DFT results

| Formula | Symmetry | Case | Functional | Remark | Result | measured |
|---|---|---|---|---|---|---|
| Ta(210) surface | Im-3m | stepped surface with (110) terraces, unreconstructed | RPBE on rescaled PBEsol geometries | not checked against measurements | work function 4.0 eV | Ta (Im-3m): work function = 4.19 eV (thermionic emitter) |
| N_O defect in a-In-Ga-O (In/Ga = 1/1) | - | O site with O–Ga bonds of 1.85, 1.88 and 2.04 Å before defect formation, ε_F at the CBM, μ = ½E(N2) and ½E(O2) | HISS | a learned potential made the glass; not checked against measurements, and a related check on crystals missed; one site in one model | formation energy in charge state +1 5.42 eV; formation energy in charge state -1 3.81 eV | - |
| C on O's site with added F near the interface of amorphous SiO2 on amorphous InGaZnO4 (model 2) | - | within non-crystalline InGaZnO4, 2.0 Å from interface no. 1 | DFT-r2SCAN | one site in one model; includes a wider rearrangement of the stack; an unsure charge correction; not checked against measurements | energy required to remove the F atom to a free neutral atom at fixed defect charge +3 4.32 eV; energy released on binding a free F atom, with the Fermi level at the valence-band maximum of amorphous InGaZnO4 2.30 eV; energy released on binding a free F atom, with the Fermi level at mid-gap of amorphous InGaZnO4 3.06 eV; F binding energy with E_F at the conduction band edge of a-InGaZnO4 (free-atom reference, positive = bound) 3.81 eV | - |
| SF3 + O channel of gas-phase SOF3 dissociation | - | - | CCSD(T)//ωB97X-D3(BJ) | not checked against measurements | 0 K bond dissociation energy 3.99 eV | - |